Calculated properties

compound	symmetry	system	theory	remark	result
3C-SiC	F-43m, No. 216	Co atom occupying a Si lattice site (Co_Si), net magnetization 0 μB (q = +1), 1 μB (q = 0)	DFT (r2SCAN)	such barriers missed their lab check, and real ones can be far lower	nonradiative electron capture barrier in the Marcus approximation, charge state +1 before capture 0.22 eV; hole capture barrier Eb (classical, CCD, initial charge state q = 0) 0.39 eV; Eb (Marcus), hole capture, q = 0 0.32 eV
amorphous gallium-zinc oxide (2:1 Ga:Zn)	-	O atom (neighbours Ga at 1.90 Å (which has 4 O), Ga at 1.90 Å (4 O), Ga at 1.95 Å (4 O); 2.37 Å from the defect) at an O vacancy (charge +2; the missing O was bonded to 2 Ga and 2 Zn; nearest metals Ga at 2.2 Å, Zn at 2.4 Å, Ga at 2.4 Å, Zn at 2.7 Å and Zn at 2.8 Å)	r²SCAN with half a core hole	such values missed their lab check; a learned potential made the glass	O K-edge NEXAFS onset shift referenced to the same atom without the defect -0.01 eV; O K-edge NEXAFS centroid shift referenced to the same atom without the defect -0.06 eV
short-circuited Pt(111)/wurtzite AlN(0001)/Pt(111) capacitor	-	8 cation planes thick, fcc Pt strained to fit the film, single domain, with 1/3 O added for each outermost cation at its top interface	TASK on r²SCAN+rVV10 geometries	not checked against measurements; an electrode reconstructed; an interface reacted; such voltages were far off in lab checks, mostly with the wrong sign	built-in potential at zero displacement field (top minus bottom electron barrier) -0.83 V
aqueous conversion of [VO(C4H4O6)(H2O)3] (distorted octahedral, doublet, ligand bound by 1 alcohol O and 1 carboxyl O, protonated at alcohol O and carboxyl O) to [VO(C4H4O6)(H2O)2] (square pyramidal, doublet, ligand bound by 1 alcohol O and 1 carboxyl O, protonated at alcohol O and carboxyl O)	-	balanced by liquid water; ligand, in any protonation state: L-tartrate	LC-ωPBE-D3(BJ)/SMD//B3LYP-D4 with no outer waters	not checked against measurements	standard free energy change ΔG° at 25 °C -7.2 kJ/mol